DFT results

NaKNiF4 (I4mm) (+2.4% biaxial strain in the (001) plane, other dimensions held) was studied in LDA+U, where its computed bandgap equals 3.13 eV.